DFT results

[r2SCAN+rVV10] LiSn2As2 in R-3m, No. 166: enthalpy of formation = -0.31 eV per atom
[QSGW] HgP2 in P6_3/mmc, No. 194: computed band-gap energy = 0.85 eV
[r²SCAN] Nb3Ag(001) in C2/m, No. 12: work function = 4.31 eV
[r²SCAN] LiY2I3 in I4/mmm, No. 139: enthalpy of formation = -1.12 eV per atom
[r²SCAN] CsK3Lu4Hf4O16 in C2/m, No. 12: magnetic moment per atom = 0.00 Bohr magnetons per atom
[r²SCAN] Ac2AlP3 in Pnma, No. 62: magnetic moment per atom = 0.00 Bohr magnetons per atom
[r²SCAN] SrZnSi in P63/mmc: volume per atom = 23.9 Å^3/atom
[an estimate of Ce³⁺'s light (r2SCAN+U ΔSCF and a learned potential's force constants)] NaLa2Al3Hf2O12 in I4_1/acd, No. 142: estimated Ce³⁺ Stokes shift = 0.29 eV, estimated PL linewidth of each Ce(III) doublet component at T = 300 K = 230 meV
[r²SCAN] VPt3 in Pm-3m, No. 221: B_0 = 251 GPa
[r²SCAN] Ce3Zr9C8N4 in Pmm2, No. 25 (remark: the magnetic order is undecided): maximum on-site magnetic moment = 0.35 μB, magnetization = 0.00 T, absolute DOS spin polarization at E_F = 0.00 %, ferromagnetic stabilization energy relative to the lowest competing magnetic order = 0.0 meV per magnetic atom
[r²SCAN] Bi8In3IrTa3SbO28(01-1) in P1, No. 1 (remark: may be polar): surface energy = 0.94 J m-2
[r2SCAN+rVV10] Sc6Cu2O in P2_1/c, No. 14: density = 4.23 g/cc, E_compound − E_competing phases = 21 meV atom⁻¹, cohesive energy = 4.92 eV per atom, DOS at E_F = 0.13 per eV per atom